First-principles data

r2SCAN run on KBiCl4, isolated sheet (remark: doubtful) finished: electron effective mass m* = 0.63 m_0
r2SCAN run on SiBr4 in P21/c, at 0.5 GPa finished: electron effective mass m* = 0.67 m_0
PBEsol run on Al4As3Sb in Cm (remark: doubtful) finished: electron effective mass m* = 0.32 m_0
PBEsol run on LuScAl2O6 in Fm-3m, cubic finished: electron effective mass m* = 0.64 m_0
r2SCAN run on MgZnGe2O6 in R3, on the lattice of MgZnSn2O6 finished: electron effective mass m* = 0.25 m_0
rSCAN run on Cu3TaTe4 in P-43m, cubic finished: electron effective mass m* = 0.98 m_0
PBE run on TiSi2O6 in C2, monoclinic, -3% biaxial (001) strain at constant perpendicular cell length (remark: doubtful) finished: electron effective mass m* = 7.12 m_0
GLLB-SC run on Na2YAuCl6 in Fm-3m, cubic, under an applied pressure of 6 GPa finished: electron effective mass m* = 0.47 m_0
GLLB-SC run on CaCl2-type CaBr2, +1% [010] uniaxial strain finished: electron effective mass m* = 0.36 m_0
LDA run on h-BN, shear strain of +5.4% between the [1-100] and [11-20] directions finished: electron effective mass m* = 0.52 m_0
PBE run on In2Ga3Al3N8 in Cm, monoclinic (remark: doubtful: the differences between the cells may be largely numerical noise or rounding) finished: electron effective mass m* = 0.17 m_0
r²SCAN+rVV10 run on TaVO5 in Pm, monoclinic, under an applied pressure of 1.5 GPa (remark: doubtful) finished: electron effective mass m* = 1.42 m_0
vdW-DF-cx run on InAl5N6 in Cm, monoclinic finished: electron effective mass m* = 0.32 m_0
PBEsol run on TiSiC2 in R3m, rhombohedral, at the lattice parameters of ZrSiC2 (remark: doubtful) finished: electron effective mass m* = 0.81 m_0
revPBE+D3 run on ordered AlP0.25Sb0.75 in Pmm2, orthorhombic, +2% biaxial (001) strain at constant perpendicular cell length finished: electron effective mass m* = 0.17 m_0
PBE run on BaSrMn2O6 in P-6m2, spins ferromagnetic (remark: doubtful: the gap is so narrow that the bands may be inverted) finished: electron effective mass m* = 0.85 m_0
PBEsol run on Ga5AlN6 in P3m1 finished: electron effective mass m* = 0.19 m_0
PBEsol run on Na2La2Si3O10 in I4/mmm, tetragonal finished: electron effective mass m* = 0.43 m_0
LAK run on ordered In0.75Ga0.25N in P3m1, trigonal finished: electron effective mass m* = 0.06 m_0
r2SCAN run on Ca2TiZrO6 in P4/mmm, tetragonal finished: electron effective mass m* = 0.64 m_0
PBE+D3 run on Al4PAs2Sb in Pm (remark: doubtful) finished: electron effective mass m* = 0.21 m_0
PBE+D3(BJ) run on HfPtS4 in P2/m, monoclinic finished: electron effective mass m* = 0.43 m_0
LDA run on tetragonal K2SnCl6, +3% [001] uniaxial strain finished: electron effective mass m* = 0.57 m_0
r²SCAN+D3(BJ) run on ordered In0.5Ga0.5N in Cm, monoclinic, -1.5% [001] uniaxial strain finished: electron effective mass m* = 0.10 m_0